Compound & System & Method & Remark & ¹⁷O quadrupolar coupling constant C_Q [MHz] \\
\hline
amorphous In-Ga-Zn oxide (In:Ga:Zn = 4:2:3) & O atom (bonded to 2 In and 1 Ga; 2.70 Å from the defect) at interstitial H (charge -1; as a hydroxyl; nearest metals In at 2.6 Å, In at 2.7 Å, In at 2.8 Å, In at 2.8 Å and Zn at 3.1 Å) & HSE06 on r2SCAN geometries & such values missed their lab check; a learned potential made the glass; it may ionize in a larger cell; metals trap two of the electrons, and in HSE06 such forms are almost never as stable as charge +1; includes a lasting rearrangement of the glass & 5.44 \\
amorphous In-Ga-Zn oxide (In:Ga:Zn = 2:1:1) & O atom (bonded to 2 In at 1.99 Å), defect-free, quenched sample 5 & r2SCAN with semicore states & such values missed their lab check; a learned potential made the glass & 5.73 \\